## Ga3BP4 (P-4m2, #115), Cd_Ga center (site 2 of 2), 1 in 12
RS-DDH results
remark: doubtful
total magnetization of the cell: 0.500 μB
largest single-site spin moment (m_max): 0.052 μB